Simulation summary

amorphous In2O3, O atom (bonded to 3 In; 3.37 Å from the defect) at an O vacancy holding two H (charge +2; as one H on metal and a hydroxyl; the missing O was bonded to 4 In; nearest metals In at 2.0 Å, In at 2.3 Å, In at 2.4 Å, In at 3.0 Å and In at 3.7 Å) by LAK on r2SCAN geometries (remark: such values missed their lab check; a learned potential made the glass) → C_Q(¹⁷O) 2.89 MHz
In-Ga-Zn oxide (amorphous, 1:1:4 metal atomic ratio), O atom (bonded to 4 Zn; 3.93 Å from the defect) at an O vacancy holding two H (charge +2; as one H on metal and a hydroxyl; the missing O was bonded to 1 In and 3 Zn; nearest metals Zn at 1.9 Å, Zn at 2.0 Å, Zn at 2.4 Å, In at 2.6 Å and Ga at 3.1 Å) by HSE06 on r2SCAN geometries (remark: such values missed their lab check; a learned potential made the glass) → C_Q(¹⁷O) 2.86 MHz
amorphous InGaZnO4 of low density (5.53 g/cm³), O atom (bonded to 1 In, 1 Ga and 2 Zn; 2.92 Å from the defect) at an O vacancy holding one H (charge -1; as H on metal; the missing O was bonded to 3 In and 1 Zn; nearest metals In at 1.7 Å, Zn at 2.0 Å, In at 2.5 Å, In at 2.7 Å and In at 2.8 Å) by LAK on r2SCAN geometries (remark: such values missed their lab check; a learned potential made the glass; it may ionize in a larger cell; metals trap two of the electrons, and in HSE06 such forms are almost never as stable as charge +1) → C_Q(¹⁷O) -3.16 MHz
In-Ga-Zn oxide (amorphous, 2:1:2 metal atomic ratio), O atom (of a hydroxyl; neighbours In at 2.21 Å (which has 5 O), In at 2.25 Å (6 O); H at 0.968 Å; 0.97 Å from the defect) at interstitial H (charge -1; as a hydroxyl; nearest metals In at 2.6 Å, In at 2.6 Å, Zn at 2.7 Å, Zn at 2.8 Å and Zn at 3.0 Å) by r2SCAN meta-GGA (remark: such values missed their lab check; a learned potential made the glass; it may ionize in a larger cell; metals trap two of the electrons, and in HSE06 such forms are almost never as stable as charge +1; includes a lasting rearrangement of the glass) → C_Q(¹⁷O) -6.74 MHz, ηQ 0.11
a-InZnO (In:Zn = 1:2), O atom (bonded to 2 In and 2 Zn at 1.99 to 2.23 Å) (the higher in coupling of 2 such), defect-free, quenched sample 1 by r2SCAN with semicore states (remark: such values missed their lab check; a learned potential made the glass) → C_Q(¹⁷O) 2.57 MHz
In-Ga-Zn oxide (amorphous, 1:3:2 metal atomic ratio), O atom (bonded to 2 Ga and 1 Zn; 3.44 Å from the defect) at interstitial H (charge -1; as a hydroxyl; nearest metals Zn at 2.2 Å, Ga at 2.5 Å, Ga at 2.7 Å, In at 2.8 Å and Ga at 3.0 Å) by HSE06 on r2SCAN geometries (remark: such values missed their lab check; a learned potential made the glass; it may ionize in a larger cell; metals trap two of the electrons, and in HSE06 such forms are almost never as stable as charge +1; includes a lasting rearrangement of the glass) → C_Q(¹⁷O) 4.39 MHz
amorphous In-Ga-Zn oxide (In:Ga:Zn = 5:1:6), O atom (bonded to 3 In and 1 Zn at 2.01 to 2.38 Å), defect-free, quenched sample 1 by LAK on r2SCAN geometries (remark: such values missed their lab check; a learned potential made the glass) → C_Q(¹⁷O) 3.69 MHz
In-Ga-Zn oxide (amorphous, 2:2:1 metal atomic ratio), O atom (bonded to 2 In, 1 Ga and 1 Zn; to 2 In and 1 Ga without the defect; 3.89 Å from the defect) at interstitial H (charge +1; as a hydroxyl; nearest metals Zn at 2.4 Å, Zn at 2.4 Å, In at 2.7 Å, In at 3.4 Å and Ga at 3.5 Å) by HSE06 on r2SCAN geometries (remark: such values missed their lab check; a learned potential made the glass) → C_Q(¹⁷O) 3.94 MHz
a-Ga₂O₃, O atom (bonded to 4 Ga; to 3 Ga without the defect; 2.65 Å from the defect) at interstitial H (charge -1; as a hydroxyl; nearest metals Ga at 2.4 Å, Ga at 2.4 Å, Ga at 2.8 Å, Ga at 3.2 Å and Ga at 3.4 Å) by HSE06 on r2SCAN geometries (remark: such values missed their lab check; a learned potential made the glass; metals trap two of the electrons, and in HSE06 such forms are almost never as stable as charge +1; includes a lasting rearrangement of the glass) → C_Q(¹⁷O) 3.89 MHz
amorphous In-Ga oxide (In:Ga = 1:1), O atom (bonded to 1 In and 2 Ga; 2.74 Å from the defect) (the higher in coupling of 2 such) at an O vacancy (charge 0; the missing O was bonded to 1 In and 2 Ga; nearest metals Ga at 1.5 Å, Ga at 1.6 Å, In at 2.3 Å, In at 3.5 Å and Ga at 3.6 Å) by r2SCAN meta-GGA (remark: such values missed their lab check; a learned potential made the glass; includes a lasting rearrangement of the glass) → C_Q(¹⁷O) 5.79 MHz, ηQ 0.48
amorphous Ga-Zn oxide (Ga:Zn = 5:1), O atom (bonded to 3 Ga; 3.39 Å from the defect) (the higher in coupling of 2 such) at an O vacancy (charge +2; the missing O was bonded to 2 Ga and 1 Zn; nearest metals Ga at 2.0 Å, Zn at 2.4 Å, Ga at 2.9 Å, Ga at 3.0 Å and Ga at 3.1 Å) by LAK on r2SCAN geometries (remark: such values missed their lab check; a learned potential made the glass; includes a lasting rearrangement of the glass) → C_Q(¹⁷O) 5.66 MHz
In-Ga-Zn oxide (amorphous, 2:1:1 metal atomic ratio), O atom (bonded to 1 In, 1 Ga and 2 Zn; 3.26 Å from the defect) at an O vacancy (charge +2; the missing O was bonded to 3 In and 1 Zn; nearest metals In at 2.4 Å, Zn at 2.5 Å, In at 2.6 Å, In at 2.6 Å and In at 3.4 Å) by r2SCAN meta-GGA (remark: such values missed their lab check; a learned potential made the glass) → C_Q(¹⁷O) 2.37 MHz, ηQ 0.47
amorphous In-Ga-Zn oxide (In:Ga:Zn = 3:1:1), O atom (bonded to 2 In, 1 Ga and 1 Zn at 1.91 to 2.51 Å), defect-free, quenched sample 3 by r2SCAN meta-GGA (remark: such values missed their lab check; a learned potential made the glass) → C_Q(¹⁷O) 1.94 MHz, ηQ 0.39
In-Ga-Zn oxide (amorphous, 1:3:6 metal atomic ratio), O atom (bonded to 2 In and 2 Zn; 3.76 Å from the defect) at an O vacancy holding two H (charge 0; as two H on metals; the missing O was bonded to 1 In, 1 Ga and 2 Zn; nearest metals Ga at 1.8 Å, Zn at 1.8 Å, Zn at 2.5 Å, In at 2.9 Å and Zn at 3.5 Å) by r2SCAN meta-GGA (remark: such values missed their lab check; a learned potential made the glass; includes a lasting rearrangement of the glass) → C_Q(¹⁷O) 2.28 MHz, ηQ 0.85
a-InGaO (In:Ga = 3:1), O atom (bonded to 3 In and 1 Ga; 2.95 Å from the defect) at an O vacancy (charge 0; the missing O was bonded to 2 In and 1 Ga; nearest metals Ga at 1.6 Å, In at 2.0 Å, In at 2.2 Å, Ga at 3.0 Å and In at 3.5 Å) by HSE06 on r2SCAN geometries (remark: such values missed their lab check; a learned potential made the glass) → C_Q(¹⁷O) 1.17 MHz
a-InZnO (In:Zn = 1:3), O atom (bonded to 2 In and 2 Zn; 2.89 Å from the defect) at an O vacancy (charge 0; the missing O was bonded to 2 In and 2 Zn; nearest metals Zn at 1.6 Å, Zn at 1.8 Å, In at 1.9 Å, In at 2.8 Å and Zn at 2.9 Å) by LAK on r2SCAN geometries (remark: such values missed their lab check; a learned potential made the glass) → C_Q(¹⁷O) -2.80 MHz